DFT results

Compound, Symmetry, Case, Theory, Result
HfTiNbN3, I4mm, -, PBEsol, density of states within about 0.2 eV of the Fermi energy 0.365 states/eV per atom
Zr3TiN2(010) slab, "Amm2, No. 38", 7.7 Å thin film, r2SCAN, density of states within about 0.2 eV of the Fermi energy 0.747 states/eV per atom
FeTi2S4, "C2/m, No. 12", -, PBEsol, density of states within about 0.2 eV of the Fermi energy 0.515 states/eV per atom
ZnNiTe2, P-3m1, -, PBE, density of states within about 0.2 eV of the Fermi energy 0.585 states/eV per atom; average v_F 6.057 10⁵ m/s
AlCu, "P-6m2, No. 187", -, LDA, density of states within about 0.2 eV of the Fermi energy 0.243 states/eV per atom; average v_F 8.352 10⁵ m/s
C54 titanium digermanide(100) slab, -, 6.2 Å thin film, PBE, density of states within about 0.2 eV of the Fermi energy 0.934 states/eV per atom
NbWSe4, "Cm, No. 8", -, r2SCAN+D3(BJ), density of states within about 0.2 eV of the Fermi energy 0.447 states/eV per atom
WGeSi, -, "(001) film, about 12 Å thick ({101} on the underlying tetragonal axes)", PBE, density of states within about 0.2 eV of the Fermi energy 0.419 states/eV per atom
hcp indium metal, -, -, PBEsol, density of states within about 0.2 eV of the Fermi energy 0.456 states/eV per atom; average v_F 13.79 10⁵ m/s
dhcp La, P63/mmc, "(0001) surface, 15.2 Å film", AM05, density of states within about 0.2 eV of the Fermi energy 1.370 states/eV per atom
rutile iridium(IV) oxide(001) slab, -, 8.0 Å thin film, PBE, density of states within about 0.2 eV of the Fermi energy 0.870 states/eV per atom
TiRuO4(010) slab, "Cmmm, No. 65", 13.3 Å thin film, r2SCAN, density of states within about 0.2 eV of the Fermi energy 0.315 states/eV per atom; degree of spin polarisation around E_F -89.76 %; maximum local spin moment 1.132 μB